Computed values

NiCo₃La₂ (R-3m) was studied in DFT (PBEsol), where its net magnetization equals 0.25 μ_B/atom.
Within r2SCAN meta-GGA, CrAs₂ (chromium diarsenide) (Pnnm) (remark: not the ground state; doubtful: it relaxed to a cell whose proportions differ from the given one's by over 8%) is found to have an average volume per atom of 18.3 Å³/atom.
Within PET-OMat-S (machine-learned potential), PtAuSn4 (P4/mmm) is found to have a GH of 4.74 GPa, a polycrystalline Young's modulus (Hill) of 13.91 GPa, a single-crystal elastic constant C11 of 77.54 GPa, a single-crystal elastic constant C12 of 72.12 GPa, a single-crystal elastic constant C13 of 59.72 GPa and a single-crystal elastic constant C33 of 84.57 GPa.
Within r2SCAN meta-GGA, NbScSrBaO₆ (Cm) (+1% biaxial strain in the (001) plane, other dimensions held) is found to have an elastic strain energy of 3.114 meV atom⁻¹ and a direction-averaged in-plane stress σip (positive for tension) of 3.599 GPa.